Calculated properties

Q: What does SevenNet-l3i5 (machine-learned potential) give for the (11-20) surface of SrCa3Cu4 intermetallic (space group P3m1, #156) (film 6.2 angstroms in thickness)?
A: The E_surf is 0.44 J/m2.

Task: estimate the DFT (PBEsol) result for the (001) surface of NiAuSn3 (space group P21/c) (8.4 Å film).
Answer: E_surf 0.62 J/m2

Q: What does DFT (PBEsol) give for the (0001) surface of Ru5Ni2 intermetallic (space group R-3m, #166) (film 14.8 angstroms in thickness)?
A: The E_surf is 3.02 J/m2.

Task: estimate the DFT (PBEsol) result for the (10-10) surface of lanthanum scandium phosphide LaScP2 (space group R-3m, #166) (film 11.5 angstroms in thickness).
Answer: E_surf 1.51 J/m2

Q: What does DFT (PBEsol) give for the (11-20) surface of cadmium mercury zinc telluride CdHgZn3Te5 (space group R3m, #160) (film 4.4 angstroms in thickness)?
A: The E_surf is 0.22 J/m2.

Task: estimate the EAM (force field) result for the (100) surface of Pd3Ag4 (space group Immm) (5.6 Å film).
Answer: E_surf 1.35 J/m2

Q: What does HISS give for the (101) surface of scheelite-type CaMoO4 (film 9.5 angstroms in thickness) (remark: doubtful: it includes the strain energy of another functional's geometry)?
A: The E_surf is 0.59 J/m2.

Q: What does HSE06 hybrid DFT give for the (10-10) surface of lanthanum chromium aluminum germanide La3CrAl3Ge2 (space group P-62m, #189) (film 18.6 angstroms in thickness) (remark: doubtful: it includes the strain energy of another functional's geometry)?
A: The E_surf is 1.06 J/m2.